Simulation summary

crystal	symmetry	case	method	volume [Å³ per atom]
monoclinic Ti₂VGeSi₅	C2, monoclinic	-	PET-MAD-S 1.6 (machine-learned potential)	13.7
monoclinic Cd₂Si₂PSbAs₂	C2, monoclinic	+2% uniaxial strain along [010]	hybrid DFT (HSE06)	24.8
Cr3Si-type Mo₃Al	-	-	DFT (r2SCAN)	15.1
triclinic PN₂F₅	P1, triclinic	-	r²SCAN+D3(BJ)	15.9